compound  system  functional  remark  IIR per cell (E ⊥ surface) [km/mol]
hydroxylated monoclinic HfO2(-111), with 2.3 terminal OH and 2.3 bridging OH per nm²  band of the torsion of OH bonded to Hf (mixed with the bend of OH bonded to Hf; 2 modes per cell) at the reacting site after the step Mo(CO)6 → Mo(CO)5* + CO, 1.3 nm² cell  r2SCAN+rVV10  not checked against measurements; the product may have lower forms; less sure, as it couples to atoms that were held  44
(NH₂ + H)/Si(100)-(2×1) with one pair on every dimer and all pairs oriented alike along the row  band of the symmetric N-H stretch of NH2 bonded to Si (the higher in wavenumber of 2 such; one mode per cell) at the reacting site after the step N-H* + MoO2Cl2 → N-MoO2Cl* + HCl, cell area 1.2 nm²  DFT-PBEsol  not checked against measurements; the product may have lower forms  3.9
α-cristobalite SiO2(101) with 4.9 single silanols per nm²  band of the torsion of OH bonded to Si (one mode per cell) at the reacting site after the step O-HfCl3* + N2H4 → O-HfCl2(NHNH2)* + HCl (earlier: HfCl4 binds at O-H and loses Cl as HCl), 1.6 nm² cell  rev-vdW-DF2  not checked against measurements; the product may have lower forms  3.0
uncovered (0001) face of ruthenium  band of the Ru-B stretch of B bonded to two Cl and three Ru (mixed with the skeletal bend at B bonded to two Cl and three Ru; one mode per cell) at the reacting site after the step BCl3 → BCl2* + Cl*, cell area 1.0 nm²  DFT-PBEsol  not checked against measurements; the product may have lower forms  2.0
bare Cu(111)  band of the symmetric Hf-Cl stretch of Cl bonded to Hf (one mode per cell) at the reacting site after the step HfCl4 → HfCl3* + Cl*, 0.9 nm² cell  rev-vdW-DF2  not checked against measurements; the product may have lower forms  11
β-Si3N4(0001) with 6.0 NH2 and 6.0 NH per nm²  band of the rock of SiH3 bonded to N (the lower in wavenumber of 2 such; one mode per cell) at the reacting site after the step N-H* + SiH3(NiPr2) → N-SiH3* + HNiPr2, 1.5 nm² cell  DFT-PBEsol  not checked against measurements; the product may have lower forms  0.0
Ge(100)-(2×1), with one OH and one H on each dimer, and every OH on the same side of the row  band of the antisymmetric Hf-N stretch of N bonded to two C and Hf (mixed with the rock of CH3 bonded to N; skeletal bend at N bonded to two C and Hf; one mode per cell) at the reacting site after the step O-H* + Hf(NEtMe)4 → O-Hf(NEtMe)3* + HNEtMe, 1.3 nm² cell  DFT-PBEsol  not checked against measurements; the product may have lower forms  0.5
hydroxylated alpha-Al₂O₃ (0001) carrying 15.3 × 10¹⁴ bridging OH/cm²  band of the bend of OH bonded to two Al (the 3rd highest in wavenumber of 4 such; 4 modes per cell) at the reacting site after the step O-H* + O-MoF5* → (O)2MoF4* + HF (earlier: MoF6 binds at O-H and loses F as HF), cell area 1.4 nm²  r2SCAN+rVV10  not checked against measurements; the product may have lower forms  120